Computed values

We ran RPBE on C at the Σ11 (332)[1-10] symmetric tilt grain boundary in bcc Mo (one solute atom per 0.93 nm²) (remark: the same calculation in r2SCAN missed its lab check) and found that its segregation energy at the most stable site, relative to an interstitial site in bulk Mo (negative = favorable segregation) is -1.98 eV.
When B at the Mo(110)/TiN(111) coincidence interface with Ti-terminated TiN (one solute atom per 0.98 nm², with TiN strained 0.2% and -2.7% to fit a 14:13 surface-cell match at 0.8° rotation) is calculated with GGA-PBEsol (remark: not checked against measurements; an idealized interface, with no sites tried inside the TiN), the segregation energy at the most stable site, relative to an interstitial site in bulk Mo (negative = favorable segregation) is -1.87 eV.